Calculated properties

According to r2SCAN+rVV10, InGe2TaO6 (P4/mmm) (remark: doubtful) has a harmonic mean of the directional hole effective masses of 0.971 m_0. According to PBE, Cs2Sn2Cl3I3 (P-4m2) (remark: doubtful: the gap is so narrow that the bands may be inverted) has a harmonic mean of the directional hole effective masses of 0.036 m_0. At the PBEsol level, a freestanding sheet of HfPtS2Se2 shows a harmonic mean of the directional hole effective masses of 0.303 m_0. According to r2SCAN, Sb2WO6 (Aea2) ((010) biaxial strain, ε = -2%) has a harmonic mean of the directional hole effective masses of 1.128 m_0. According to PBEsol, Ba3ZrTi2O9 (Pmm2) (-0.8% axial strain in the [010] direction) (remark: doubtful) has a harmonic mean of the directional hole effective masses of 1.293 m_0. At the r2SCAN level, BaSnO2 (Pma2) shows a harmonic mean of the directional hole effective masses of 0.612 m_0. According to PBE, Ga5AlN6 (Cm) has a harmonic mean of the directional hole effective masses of 0.434 m_0. According to r2SCAN, In2Al2SbPAs2 (P1) (P1 order with 67% unlike pairs) has a harmonic mean of the directional hole effective masses of 0.398 m_0 and a relative energy E_rel (reference: Pm ordering) of -1.790 meV/atom. According to WC, SnHfO3 (Pm-3m) (under 3 GPa pressure) has a harmonic mean of the directional hole effective masses of 0.372 m_0. At the r2SCAN level, rock-salt PbSe (Fm-3m) (at 2 GPa) shows a harmonic mean of the directional hole effective masses of 0.120 m_0 and a melting temperature of 1530 K. As measured, PbSe (Fm-3m) at ambient pressure has a hole mass of 0.34 m_e (300 K) and a melting point of 1354 K (congruent). According to PBEsol, SnMgGe2N4 (Cm) ((001) biaxial strain, ε = -2.4%) has a harmonic mean of the directional hole effective masses of 0.744 m_0, a strain energy of 10.94 meV/atom and a half-trace of the in-plane stress tensor (compression negative) of -5.514 GPa. At the LDA level, ScIn2AlO6 (Cm) ((010) biaxial strain, ε = -2%) (remark: doubtful) shows a harmonic mean of the directional hole effective masses of 1.109 m_0 and a strain energy of 9.885 meV/atom. According to PBE, Pb2ZrSnO6 (Pmm2) has a harmonic mean of the directional hole effective masses of 0.696 m_0. According to GFN1-xTB (tight binding), HfTi3O8 (Cm) (-2% biaxial strain in the (100) plane) (remark: doubtful) has a harmonic mean of the directional hole effective masses of 4.585 m_0. At the PBE level, BaSrHf2O6 (Amm2) (remark: doubtful) shows a harmonic mean of the directional hole effective masses of 1.271 m_0. At the TPSS level, La2O2Se (P-3m1) (+1% axial strain in the [0001] direction) shows a harmonic mean of the directional hole effective masses of 0.927 m_0.